First-principles data

## bare Cu(111) versus methylated amorphous SiO2 (a model of SiOCH), with 2.8 Si-CH3 and 1.4 OH per nm², initial uptake of RuO4 after the inhibitor 3-hexyne (100 Pa; a full layer wherever it stays), precursor at 10 Pa
transition-state theory on optB88-vdW//r²SCAN+rVV10 (no better than guessing on published processes) results
remark: r2SCAN+rVV10 missed its lab check on sticking probabilities; first steps on ideal surfaces, not a film's selectivity; one patch of a glass that a learned potential made; the slab may have a lower form; this approach missed its lab check on selectivity; uptake on Cu(111) may be too high; uptake on SiOCH may be too low
log10 of the uptake rate on Cu(111) over that on SiOCH (150 °C): 12.0
log10 of the uptake rate on Cu(111) over that on SiOCH (250 °C): 10.5
log10 of the uptake rate on Cu(111) over that on SiOCH (350 °C): 9.5